Task: estimate the DFT-PBEsol result for Pt₃Co₃Ti₂ (R3̄m, No. 166).
Answer: polycrystalline longitudinal sound velocity 5.500 km s⁻¹, polycrystalline transverse sound velocity 3.085 km s⁻¹ and Debye temperature from elastic constants 432.7 K

Task: estimate the PET-OMat-S (machine-learned potential) result for ordered Al₀.₂₅In₀.₇₅P₀.₂₅As₀.₂₅Sb₀.₅ (Amm2, No. 38).
Answer: polycrystalline longitudinal sound velocity 4.013 km s⁻¹, polycrystalline transverse sound velocity 2.219 km s⁻¹ and Debye temperature from elastic constants 235.7 K